First-principles data

optB88-vdW//rev-vdW-DF2 predicts that the reaction IrF6* → IrF5* + F* on Ir(111) precovered with 11.6 Al per nm² (1.03 nm² cell) (remark: the same calculation in rev-vdW-DF2 missed its lab check on clean surfaces' barriers; the surface itself rearranges; the search may have missed a lower arrangement of the layer; no saddle was found on the path; it binds differently on the clean surface; further bonds break past the saddle) has an E_max(covered) − E_max(clean) along the proposed path, each referenced to the gas of -4.89 eV.